Within PBEsol on HSE06 geometries, a beryllium–nitrogen defect pair (Be_C–N_C) in diamond (carbon) (charge 0, spin 1/2, about Cs symmetry, nucleus: Be with 1 N at 1.62 Å and 3 C at 1.64 to 1.77 Å, part of the defect, 1.77 Å from the atom with the most spin) is found to have an isotropic ⁹Be HFCC a_iso of 0.16 MHz, a ⁹Be anisotropic hyperfine parameter b (A∥ = a + 2b) of -3.12 MHz, an e²qQ/h (⁹Be) of -1.29 MHz and a spin density integrated over the atom's Voronoi cell of 0.106 electrons.
Be on Al's site next to a vacancy of Al in wurtzite AlN in P63mc (charge -1, spin 3/2, about Cs symmetry, nucleus: Be with 4 N at 1.76 to 1.83 Å, part of the defect, 1.76 Å from the atom with the most spin) was studied in DD-PBE0 on HSE06 geometries (remark: a state with opposed spins is lower; the ground state is unsure), where its isotropic ⁹Be HFCC a_iso equals 1.38 MHz, its ⁹Be anisotropic hyperfine parameter b (A∥ = a + 2b) equals -0.34 MHz, its e²qQ/h (⁹Be) equals -0.15 MHz and its spin density integrated over the atom's Voronoi cell equals -0.005 electrons.
Within DD-PBE0 on HSE06 geometries, a beryllium–chlorine defect pair (Be_Si–Cl_C) in 4H-silicon carbide (4H polytype, charge 0, spin 1/2, on the hexagonal site of C and the quasi-cubic site of Si, about C1 symmetry, nucleus: Be with 3 C at 1.80 to 1.81 Å and 1 Cl at 2.23 Å, part of the defect, 3.89 Å from the atom with the most spin) is found to have an isotropic ⁹Be HFCC a_iso of -0.03 MHz, a ⁹Be anisotropic hyperfine parameter b (A∥ = a + 2b) of -0.10 MHz, an e²qQ/h (⁹Be) of 2.05 MHz and a spin density integrated over the atom's Voronoi cell of 0.004 electrons.
Within r2SCAN on HSE06 geometries, B on Ga's site next to interstitial Be in wurtzite GaN in P63mc (charge +1, spin 1/2, about Cs symmetry, nucleus: Be with 3 N at 1.62 to 1.80 Å, 1 B at 1.89 Å and 3 Ga at 2.38 to 2.54 Å, part of the defect, 1.89 Å from the atom with the most spin) (remark: this charge is never the stable one) is found to have an isotropic ⁹Be HFCC a_iso of 0.56 MHz, a ⁹Be anisotropic hyperfine parameter b (A∥ = a + 2b) of -0.74 MHz, an e²qQ/h (⁹Be) of -1.20 MHz and a spin density integrated over the atom's Voronoi cell of 0.022 electrons.